Simulation summary

Ac2ThGeSe3 (Cc, no. 9)
functional: HSE06
theoretical E_g^dir: 0.74 eV

Ra2LaBiO6 (R3, no. 146)
functional: HSE06
theoretical E_g^dir: 3.53 eV